Simulation summary

Within r2SCAN, 121Sb Mössbauer spectroscopy of TiZrSb [I4/mmm] is found to have a Sb isomer shift δ (vs. InSb) of 2.46 mm/s, a Sb quadrupole coupling constant of -0.53 mm/s and a zz component of the Sb electric-field-gradient tensor in its principal axis system of 1.21 ×10²¹ V/m².
Within r²SCAN+rVV10, 121Sb Mössbauer spectroscopy of Sr6SbS4 [Cmcm] is found to have a Sb isomer shift δ (vs. InSb) of 1.38 mm/s, a Sb quadrupole coupling constant of 6.92 mm/s, a zz component of the Sb electric-field-gradient tensor in its principal axis system of -15.8 ×10²¹ V/m² and a (Vxx − Vyy)/Vzz at the Sb site of 0.60.
The 121Sb Mössbauer spectrum of Mg2Pd7Sb2 [Imm2] was studied in r2SCAN, where its Sb isomer shift δ (vs. InSb) equals 1.89 mm/s, its Sb quadrupole coupling constant equals -2.00 mm/s, its zz component of the Sb electric-field-gradient tensor in its principal axis system equals 4.57 ×10²¹ V/m² and its (Vxx − Vyy)/Vzz at the Sb site equals 0.72.
Within r2SCAN, 121Sb Mössbauer spectroscopy of CsSbF6 [R-3m] is found to have a Sb isomer shift δ (vs. InSb) of 9.98 mm/s, a Sb quadrupole coupling constant of 0.62 mm/s, a zz component of the Sb electric-field-gradient tensor in its principal axis system of -1.41 ×10²¹ V/m² and a (Vxx − Vyy)/Vzz at the Sb site of 0.00.